DFT results

r²SCAN gives a substitutional aluminum impurity at the zirconium site in HfZrO4 (P-1) (alloy with an ordered atomic arrangement) a d_min(Al–O), q = +1 of 1.82 Å, an off-center displacement of Al (charge state +1) of 0.47 Å, a d_min(Al–O), q = 0 of 1.86 Å and an off-center displacement of Al (charge state 0) of 0.36 Å.

PBE0-D3(BJ)//ωB97X-D3(BJ) predicts that gaseous SiF2(NMe2) (name: (dimethylamido)difluorosilicon) (remark: not checked against measurements) has a first vertical ionization energy of 8.27 eV, an adiabatic ionization energy of 7.21 eV, an electron affinity (vertical) of 0.76 eV, an adiabatic electron affinity of 1.64 eV and a vertical detachment energy (VDE) of the anion of 2.53 eV.

detailed balance with unit sticking on r2SCAN+rVV10//rev-vdW-DF2 gives SiO on the (110) surface of tungsten (remark: the same calculation in rev-vdW-DF2 missed its lab check on binding energies) a log10 of the desorption rate constant in s⁻¹ at 200 °C of -24.7, a log10 of the desorption rate constant in s⁻¹ at 300 °C of -17.5 and a log10 of the desorption rate constant in s⁻¹ at 400 °C of -12.5.

rev-vdW-DF2 gives the SiH2I adsorbate on the Co/Si-terminated CoSi2(110) facet a total net Bader charge summed over the adsorbate atoms of 0.05 e, a work-function difference between the surface with and without the adsorbate, one adsorbate per 1.21 nm² of -0.08 eV and a highest adsorbate normal-mode frequency (harmonic approximation) of 2108 cm^-1.